When HT-clinoenstatite magnesium metasilicate is calculated with r2SCAN+rVV10, the theoretical smallest direct gap is 5.567 eV. In experiments on MgSiO3 (enstatite, Pbca), the band gap is 8.8 eV (300 K, normal-incidence specular reflectance).